DFT results

* VSiO3 (C2/c): r2SCAN+U rms displacement at 298 K (O, a) 0.073 Å, rms displacement at 298 K (O, b) 0.074 Å, rms displacement at 298 K (O, c) 0.071 Å
* MgMnHfSe4 (Imma): r2SCAN rms displacement at 298 K (Hf, a) 0.119 Å, rms displacement at 298 K (Hf, b) 0.103 Å, rms displacement at 298 K (Hf, c) 0.108 Å, rms displacement at 298 K (Se, a) 0.107 Å, rms displacement at 298 K (Se, b) 0.102 Å, rms displacement at 298 K (Se, c) 0.107 Å
* Sr5(AsO4)3F (P6_3/m): r2SCAN rms displacement at 298 K (F, c) 0.206 Å, rms displacement at 298 K (F, perpendicular to c) 0.106 Å
* BiScO3 (R3c): r2SCAN rms displacement at 298 K (Bi, c) 0.079 Å, rms displacement at 298 K (Bi, perpendicular to c) 0.089 Å, rms displacement at 298 K (Sc, c) 0.076 Å, rms displacement at 298 K (Sc, perpendicular to c) 0.072 Å, rms displacement at 298 K (O, c) 0.091 Å, rms displacement at 298 K (O, perpendicular to c) 0.093 Å
* uklonskovite (NaMg(SO4)F·2H2O): r2SCAN rms displacement at 298 K (O, a) 0.118 Å, rms displacement at 298 K (O, b) 0.126 Å, rms displacement at 298 K (O, c) 0.116 Å, rms displacement at 298 K (F, a) 0.110 Å, rms displacement at 298 K (F, b) 0.081 Å, rms displacement at 298 K (F, c) 0.119 Å
* kröhnkite-type Na2Mn(SO4)2·2H2O: r2SCAN+U rms displacement at 298 K (Na, a) 0.140 Å, rms displacement at 298 K (Na, b) 0.176 Å, rms displacement at 298 K (Na, c) 0.159 Å, rms displacement at 298 K (Mn, a) 0.109 Å, rms displacement at 298 K (Mn, b) 0.112 Å, rms displacement at 298 K (Mn, c) 0.105 Å
* CsPr2Ag3Te5 (Cmcm): r2SCAN+rVV10 rms displacement at 298 K (Pr, a) 0.104 Å, rms displacement at 298 K (Pr, b) 0.118 Å, rms displacement at 298 K (Pr, c) 0.104 Å, rms displacement at 298 K (Te, a) 0.110 Å, rms displacement at 298 K (Te, b) 0.112 Å, rms displacement at 298 K (Te, c) 0.108 Å
* Ag2In2GeS6 (Cc): r2SCAN rms displacement at 298 K (Ge, a) 0.097 Å, rms displacement at 298 K (Ge, b) 0.108 Å, rms displacement at 298 K (Ge, c) 0.098 Å, rms displacement at 298 K (S, a) 0.121 Å, rms displacement at 298 K (S, b) 0.130 Å, rms displacement at 298 K (S, c) 0.125 Å